Q: What does DFT-LDA give for TiSn₂Se₆ (R3̄, no. 148) (fixed TiSn₂S₆ cell)?
A: The density of states N(E) averaged over approximately E_F ± 0.2 eV is 0.417 states/eV per atom.

Task: estimate the MEAM (force field) result for MnFeNi₆ (P4/mmm, no. 123) ([110]–[001] shear strain: +3.6%).
Answer: E(ε) − E(0) 4.596 meV atom⁻¹ and stress in shear 3.634 GPa

Task: estimate the GGA-PBEsol result for InAsS₄ (I4̄, no. 82).
Answer: formation energy per atom -0.2 eV/atom

Task: estimate the optB88-vdW result for Rb₃NbSe₂Te₂ (Fmm2, no. 42) (remark: doubtful: it includes the strain energy of another functional's geometry).
Answer: formation energy per atom -1.0 eV/atom

Task: estimate the WC result for CuGaSiTe4 (I-4).
Answer: m_h* (harmonic average over directions) 0.247 m_e

Q: What does HSE06 hybrid DFT give for Sc₄CuO₇ (C2/m, no. 12)?
A: The calculated bandgap energy is 0.0 eV.

Q: What does DFT-LDA give for Hf₂VS₂Se₄ (P3̄m1, no. 164) (ε_[0001] = +0.8%, uniaxial)?
A: The total magnetic moment per atom is 0.1 μB/atom.

Q: What does DFT-LDA give for SnTe2 (I4/mcm) (on the lattice of PbTe2)?
A: The density of states N(E) averaged over approximately E_F ± 0.2 eV is 0.221 states/eV per atom, the isotropic shear modulus μ (Hill approximation) is 12.64 GPa, the polycrystalline Young's modulus (Hill) is 34.24 GPa, the elastic stiffness coefficient c11 is 57.38 GPa, the elastic stiffness coefficient c12 is 49.43 GPa and the elastic stiffness coefficient c13 is 26.86 GPa.

Task: estimate the optPBE-vdW result for Be4FeGe (F-43m).
Answer: formation energy per atom 0.0 eV/atom

Q: What does r2SCAN meta-GGA give for NaLiZnTe₂ (P3m1, no. 156) (+3% equibiaxial strain in (0001), other strain components zero)?
A: The calculated bandgap energy is 1.2 eV.

Q: What does HSE06 hybrid DFT give for Al₂GeSe (I4̄2d, no. 122) (biaxial ε_∥ = -1.6%, (001) plane)?
A: The calculated direct gap E_g,dir is 2.048 eV, the m_h* (harmonic average over directions) is 0.457 m_e, the E(ε) − E(0) is 4.107 meV atom⁻¹ and the avg. in-plane stress (+ = tension) is -1.684 GPa.

Task: estimate the MACE-MPA-0 (machine-learned potential) result for Y₅O₇ (C2/m, no. 12) (remark: without LO-TO splitting).
Answer: highest phonon wavenumber at q = 0 (without LO–TO splitting) 470 1/cm

Task: estimate the GGA-PBEsol result for ScTi₅Fe₄Cu₂ (I4/mmm, no. 139).
Answer: formation energy per atom -0.3 eV/atom

Q: What does PET-OMAD-S (machine-learned potential) give for Au4In (I4/m)?
A: The isotropic shear modulus μ (Hill approximation) is 17.87 GPa, the polycrystalline Young's modulus (Hill) is 51.31 GPa, the elastic stiffness coefficient c11 is 155.2 GPa, the elastic stiffness coefficient c12 is 119.2 GPa, the elastic stiffness coefficient c13 is 122.6 GPa and the elastic stiffness coefficient c33 is 152.7 GPa.

Q: What does optB86b-vdW give for ZrNiSi₂ (Pmn2₁, no. 31)?
A: The density of states N(E) averaged over approximately E_F ± 0.2 eV is 0.298 states/eV per atom.

Q: What does r2SCAN meta-GGA give for ordered Cd₀.₂₅Mg₀.₅Zn₀.₂₅S (P3m1, no. 156) (40% unlike-species pairs, P3m1 ordering)?
A: The V/N is 23 Å^3/atom.